With HSE, we obtain for Ta2WPtSe8 in P3m1 a calculated energy band gap of 0.00 eV.
With GGA-PBEsol, we obtain for marcasite FeTe2 in Pnnm (under 1.5 GPa pressure) an elastic-constant Debye temperature T_D of 379.7 K.
Calculations on BaZn2GeSn in I4mm with LDA yield a cell volume per atom of 22.2 Å³/atom.
Calculations on ordered In0.2Al0.8P in R3m with r²SCAN yield a lowest zone-center optical phonon frequency (negative if imaginary) of 55.10 cm⁻¹, an average lattice thermal conductivity at room temperature of 39.21 W/(m·K), a κ_L perpendicular to c at room temperature of 51.29 W/(m·K) and a mean phonon thermal conductivity κ_ph at room temperature, excluding phonon-isotope scattering of 39.27 W/(m·K).
Calculations on Ru2Rh in C2/c with LDA yield a density of states within about 0.2 eV of the Fermi energy of 0.880 states/eV per atom.
Calculations on SrGeO2 in Pmmn with MACE-MPA-0 (machine-learned potential) (remark: doubtful: it relaxed to a cell whose proportions differ from the given one's by over 8%) yield an E_f of -2.22 eV/atom.
Calculations on Pb3SnSeTe3 in P4/mmm with SCAN yield a cell volume per atom of 32.4 Å³/atom.
With SevenNet-l3i5+D3(BJ) (machine-learned potential), we obtain for SrPbO3 in C2/m an elastic-constant Debye temperature T_D of 235.5 K.
With GGA-PBEsol, we obtain for Cu2HgSnSTe3 in Cm (remark: without LO-TO splitting) an ω_max(Γ) of 288 cm⁻¹.
Calculations on cubic Na3Sb (-0.5% [001] uniaxial strain) with revM06 yield a calculated energy band gap of 2.68 eV. Measurements on unstrained Na3Sb (α, P63/mmc) find a band gap of 1.1 eV.
Calculations on RbBeP in P-6m2 with DD-RSH-CAM yield a calculated energy band gap of 1.92 eV.
Calculations on Sr3MgAg2 in P4/mmm with r²SCAN+SOC yield a cell volume per atom of 32.0 Å³/atom.
With LDA, we obtain for Nb2OsNiSn2 in I-42d (remark: doubtful: it includes the strain energy of another functional's geometry) an E_f of -0.25 eV/atom.
Calculations on ordered Cs0.5K0.5HS in Pm (under biaxial strain of -1% in the (100) plane) with HSE yield a calculated smallest direct gap of 4.077 eV.
With HSE, we obtain for CaAl2S4 in P-42m a lowest zone-center optical phonon frequency (negative if imaginary) of 100.7 cm⁻¹.
With AM05, we obtain for TaHfWMo in F-43m a cell volume per atom of 17.0 Å³/atom.